First-principles data

| Compound | Space group | System | experiment | Method | Remark | Result |
|---|---|---|---|---|---|---|
| zinc-blende MgSe | F-43m | at 0.5 GPa | MgSe (zinc blende, F-43m) at ambient pressure: band gap = 4.05 eV (300 K) | GLLB-SC | - | theoretical smallest valence-to-conduction band gap at the same k-point 5.068 eV |
| cubic La2AuCu | #225 | - | - | BEEF-vdW | without LO-TO splitting | maximum zone-center phonon frequency (no LO-TO splitting) 94 cm^-1 |